Within r2SCAN+SOC, Rb2LiBi [Cmcm] (+1% biaxial strain in the (001) plane) is found to have an energy relative to the unstrained cell of 0.590 meV/atom and a mean in-plane stress, positive in tension of 0.224 GPa. tin carbide [P4$_{2}$/mnm] (uniaxially strained by -0.5% along [001]) was studied in r²SCAN, where its energy relative to the unstrained cell equals 0.336 meV/atom and its uniaxial stress, positive in tension equals -1.282 GPa. Within HSE, CdHgMg$_{2}$Te$_{4}$ [P3m1] (remark: without LO-TO splitting) is found to have a highest zone-center phonon frequency of 266 cm-1. AuCu$_{4}$ [I4/m] was studied in r²SCAN, where its lattice constant a equals 5.881 Å, its lattice constant c equals 3.683 Å, its density equals 11.76 g/cm³ and its mean distance to the nearest neighbour equals 2.551 Å.